compound & space group & theory & remark & energy of mixing from Ag2SrSnCl6 and Au2SrSnCl6 in the R3 structure [meV/atom] \\
\hline
rhombohedral AgAuSrSnCl$_{6}$ & R3 & r2SCAN+D3(BJ) & doubtful: the cell and its end members may not have kept one structure & 3.692 \\